Computed values

Compound, System, Theory, Remark, Result
a free-standing (101) film of 5 cation layers cut from tetragonal (P42/nmc) ZrO2, "indexed on a 3.6 × 3.6 × 5.2 Å cell, with 1 × (3 O replaced by 2 N) on each face per 45 Å² cell", one-shot HSE06 on r²SCAN+rVV10 orbitals and geometries, not checked against measurements; it may have no barrier to the lower form; only metastable; the k-mesh can miss a band edge, surface ionization potential on the side where the vacuum level lies higher 6.81 eV; ionization energy of the surface with the lower vacuum level 6.46 eV; electron affinity Eea of the termination with the higher vacuum energy 2.10 eV; electron affinity Eea of the termination with the lower vacuum energy 1.74 eV; calculated bandgap (counting any surface states) 4.72 eV
"free-standing Hf0.5Zr0.5O2 slab (parent phase: polar orthorhombic Pca21, orientation: (011), cation layers: 8)", "slab with 1 O replaced per side in a 37 Å² cell (2 F per replaced atom), c as the polar axis, Hf planes alternating with Zr planes, positive/negative faces defined as cut", r²SCAN+rVV10, "not checked against measurements; the film left that phase as it relaxed, and what it became depends on the search; the k-mesh can miss a band edge", ionization potential E_vac − E_VBM at the positively polarized surface 7.79 eV; ionisation energy I of the surface with negative bound charge 7.84 eV; P+ surface electron affinity 3.53 eV; E_vac − E_CBM at the negative polar face 3.58 eV; calculated bandgap (counting any surface states) 4.26 eV
unsupported (100) slab of rutile TiO2 (space group P42/mnm) containing 6 cation layers, "2×2 slab model with a 54 Å² cross section, 1 H2O added to each of its two faces", r²SCAN+rVV10, the same calculation in HSE06 missed its lab check; sensitive to the arrangement of H; the k-mesh can miss a band edge, ionisation energy from the bulk band edge (mean of both faces) 7.39 eV
"free-standing HfO2 slab (parent phase: polar orthorhombic Pca21, orientation: (011), cation layers: 8)", "polar axis ∥ c, biaxial strain ε = -1.5%, 1 × (OH⁻ on the +P face, H⁺ on the −P face) added per 36 Å² surface cell", r²SCAN+rVV10, not checked against measurements; sensitive to the arrangement of H; the k-mesh can miss a band edge, ionization potential E_vac − E_VBM at the positively polarized surface 6.84 eV; ionisation energy I of the surface with negative bound charge 5.88 eV; P+ surface electron affinity 2.57 eV; E_vac − E_CBM at the negative polar face 1.61 eV; calculated bandgap (counting any surface states) 4.27 eV